{"formula": "rock-salt BaTe", "sg": "Fm-3m", "case": "-1% biaxial strain in the (001) plane", "xc": "MACE-MPA-0 (machine-learned potential)", "strain energy [meV per atom]": 2.291, "average in-plane stress (tensile positive) [GPa]": -0.847}
{"formula": "zinc-blende ZnS", "case": "-1.5% [111] uniaxial strain", "xc": "Stillinger-Weber (force field)", "strain energy [meV per atom]": 0.945, "σ (uniaxial, tension positive) [GPa]": -1.046}
{"formula": "NaZnSb (sodium zinc antimonide)", "sg": "No. 129", "case": "biaxial ε∥ = -2%, (001) plane", "xc": "PET-OMAD-S (machine-learned potential)", "strain energy [meV per atom]": 4.740, "average in-plane stress (tensile positive) [GPa]": -1.683}
{"formula": "cubic potassium tantalate", "case": "biaxial ε∥ = +2%, (001) plane", "xc": "PBEsol", "strain energy [meV per atom]": 14.47, "average in-plane stress (tensile positive) [GPa]": 9.009}
{"formula": "Al2PSb", "sg": "P3m1", "case": "-1.5% biaxial strain in the (0001) plane", "xc": "PET-OMat-S (machine-learned potential)", "strain energy [meV per atom]": 4.623, "average in-plane stress (tensile positive) [GPa]": -1.995}
{"formula": "AlBP2", "sg": "No. 160", "case": "+2% [11-20] uniaxial strain, lateral dimensions fixed", "xc": "PET-OMat-S (machine-learned potential)", "strain energy [meV per atom]": 3.460, "σ (uniaxial, tension positive) [GPa]": 3.429}
{"formula": "SiSn", "sg": "P63mc", "case": "+0.75% biaxial strain in the (0001) plane", "xc": "GFN1-xTB (tight binding)", "strain energy [meV per atom]": 1.094, "average in-plane stress (tensile positive) [GPa]": 0.837}
{"formula": "rutile germanium dioxide", "case": "biaxial ε∥ = +1%, (001) plane", "xc": "PET-OMAD-S (machine-learned potential)", "strain energy [meV per atom]": 2.035, "average in-plane stress (tensile positive) [GPa]": 3.379}
{"formula": "TiSi3C4", "sg": "No. 115", "case": "+2% biaxial strain in (001), no Poisson relaxation", "xc": "PET-OMat-S (machine-learned potential)", "strain energy [meV per atom]": 11.76, "average in-plane stress (tensile positive) [GPa]": 8.079}
{"formula": "rock-salt NbC", "sg": "Fm-3m", "case": "-1.6% biaxial strain in the (001) plane", "xc": "PET-OMat-S (machine-learned potential)", "strain energy [meV per atom]": 12.59, "average in-plane stress (tensile positive) [GPa]": -11.59}
{"formula": "LaAlGe (lanthanum aluminum germanide)", "sg": "No. 109", "case": "biaxial ε∥ = +2.4%, (001) plane", "xc": "PET-OMAD-S (machine-learned potential)", "strain energy [meV per atom]": 9.211, "average in-plane stress (tensile positive) [GPa]": 2.551}
{"formula": "AlB2N2P", "sg": "No. 156", "case": "biaxial ε∥ = +0.75%, (0001) plane", "xc": "LDA", "strain energy [meV per atom]": 1.510, "average in-plane stress (tensile positive) [GPa]": 3.573}
{"formula": "ordered Sn0.5Ge0.25Si0.25", "sg": "No. 115", "case": "+3% [001] uniaxial strain", "xc": "RPBE", "strain energy [meV per atom]": 5.068, "σ (uniaxial, tension positive) [GPa]": 1.892}
{"formula": "sinoite (disilicon dinitride oxide)", "case": "+2% [010] uniaxial strain", "xc": "PET-OMat-S (machine-learned potential)", "strain energy [meV per atom]": 3.245, "σ (uniaxial, tension positive) [GPa]": 4.321}
{"formula": "ordered Sn0.25Si0.75", "sg": "No. 115", "case": "-2.4% [100] uniaxial strain, lateral dimensions fixed", "xc": "GFN1-xTB (tight binding)", "strain energy [meV per atom]": 5.538, "σ (uniaxial, tension positive) [GPa]": -3.194}
{"formula": "AlBAs2", "sg": "No. 160", "case": "+1.6% biaxial strain in (0001), no Poisson relaxation", "xc": "MACE-MPA-0 (machine-learned potential)", "strain energy [meV per atom]": 4.740, "average in-plane stress (tensile positive) [GPa]": 2.441}
{"formula": "ordered In0.5Ga0.5N", "sg": "No. 156", "case": "biaxial ε∥ = +2.4%, (0001) plane", "xc": "PBE", "strain energy [meV per atom]": 13.12, "average in-plane stress (tensile positive) [GPa]": 6.353, "reciprocal of the direction-averaged inverse hole effective mass [m_e]": 0.141}
{"formula": "rock-salt SrS", "sg": "Fm-3m", "case": "+2.4% uniaxial strain along [111]", "xc": "r²SCAN", "strain energy [meV per atom]": 3.175, "σ (uniaxial, tension positive) [GPa]": 1.744}
{"formula": "galena (lead sulfide)", "sg": "No. 225", "case": "biaxial ε∥ = +2.4%, (001) plane", "xc": "PET-MAD-S 1.6 (machine-learned potential)", "strain energy [meV per atom]": 12.90, "average in-plane stress (tensile positive) [GPa]": 3.000}
{"formula": "SiGe", "sg": "P-3m1", "case": "+1% biaxial strain in the (0001) plane", "xc": "GFN1-xTB (tight binding)", "strain energy [meV per atom]": 2.337, "average in-plane stress (tensile positive) [GPa]": 1.615}
{"formula": "GaAs (gallium arsenide)", "case": "biaxial ε∥ = +3%, (001) plane", "xc": "PBE", "strain energy [meV per atom]": 12.66, "average in-plane stress (tensile positive) [GPa]": 2.772}
{"formula": "ZnGeN2 (zinc germanium nitride)", "sg": "No. 166", "case": "biaxial ε∥ = -1%, (0001) plane", "xc": "PBE+U", "strain energy [meV per atom]": 3.170, "average in-plane stress (tensile positive) [GPa]": -5.437}
{"formula": "rock-salt calcium sulfide", "sg": "No. 225", "case": "biaxial ε∥ = +0.8%, (111) plane", "xc": "r²SCAN", "strain energy [meV per atom]": 1.007, "average in-plane stress (tensile positive) [GPa]": 0.934}
{"formula": "rutile-type silica", "case": "-1% [100] uniaxial strain", "xc": "BKS (force field)", "strain energy [meV per atom]": 1.239, "σ (uniaxial, tension positive) [GPa]": -5.218}